Computed values

Compound, Case, Functional, Remark, "Initial-state average ICOHP of the back bonds to Ru left unbroken, for surface Ru that gains 2 added Cl neighbours [eV]", Post-modification mean ICOHP of surviving Ru-Ru back bonds at surface Ru bonded to 2 added Cl [eV]
"ruthenium (0001) surface, bare before adsorption, with 11.9 × 10¹⁴ Cl atoms/cm² adsorbed", 0.76 nm² cell, r2SCAN+rVV10, from a provisional projection, -1.57, -1.45